Computed values

WTiC$_2$ in P4/mmm by GGA-PBEsol => shear modulus 229 GPa, Young's modulus 561 GPa
hexagonal BN(0001)/trigonal MgBe$_2$N$_2$(0001) stack by r²SCAN+rVV10 with HSE06 band edges => valence offset (film less substrate) -1.86 eV, conduction offset (film less substrate) -1.77 eV
fcc Ag(111)/trigonal MgO$_2$H$_2$(0001) by r²SCAN+rVV10 (remark: this method failed a lab check: work of separation) => work of separation 0.408 J/m²
InSe(0001) (P6$_3$/mmc)/orthorhombic YCuS$_2$(001) stack by r²SCAN+rVV10 with HSE06 band edges => valence offset (film less substrate) 0.179 eV, conduction offset (film less substrate) -1.35 eV
cubic GaAs(100)/orthorhombic BaTiO$_3$(100), lattice match 2 by r²SCAN+rVV10 => work of separation 1.32 J/m², shortest distance across 1.87 Å, interface dipole 0.155 eV
P-3m1 PtS2(0001) on Cmc21 Ag2GeS3(100) by r²SCAN+rVV10 => work of separation 0.290 J/m², shortest distance across 3.20 Å, interface dipole -0.0844 eV
AlF$_3$(01$\bar{1}$2) with a CuZn(110) overlayer by r²SCAN+rVV10 => spacing 2.23 Å
CdSe(0001)–Pt interface by r2SCAN meta-GGA => interface energy 0.801 J/m²
orthorhombic CaSO$_4$(100)/trigonal BiPO$_4$(10$\bar{1}$0) by r²SCAN+rVV10 => shortest distance across 2.28 Å
1L SnSe in contact with NbSe$_2$ by r²SCAN+rVV10 with HSE06 band edges (remark: this method failed a lab check: a barrier's change between two contacts, against spectra) => electron barrier 1.57 eV, hole barrier -0.0216 eV
In0.875Ga0.125As/Al0.25Ga0.75As0.0625Sb0.9375 on InP(001) by HSE06+SOC => electron barrier from the first layer into the second 1.08 eV, hole barrier from the first layer into the second -0.588 eV, calculated first layer's gap 0.369 eV, calculated second layer's gap 0.857 eV
HfPbO$_4$ in P2/c, partner: Pt(111), face: (0 0 1) by r2SCAN meta-GGA => work of adhesion to Pt(111) by r2SCAN 1.94 J/m²
InP/ZnTe, coherently strained to (110)-oriented InAs$_{0.3125}$P$_{0.6875}$ by HSE06+SOC (remark: this method failed a lab check: barrier for electrons) => electron barrier from the first layer into the second 1.22 eV
Fm-3m Cu(111) on Fm-3m Li3Sb(110), fit 2 by r²SCAN+rVV10 with HSE06 band edges (remark: this method failed a lab check: a barrier's change between two metals on one substrate) => electron barrier 0.359 eV, hole barrier 0.670 eV
Al$_2$PtNi$_4$Ti in I4/mmm by r2SCAN meta-GGA => shear modulus 83 GPa, Young's modulus 219 GPa
orthorhombic W$_2$C(010) contact to α-Mg$_3$Sb$_2$(0001) by r²SCAN+rVV10 with HSE06 band edges (remark: this method failed a lab check: a barrier's change between two metals on one substrate) => electron barrier 0.125 eV, hole barrier 0.393 eV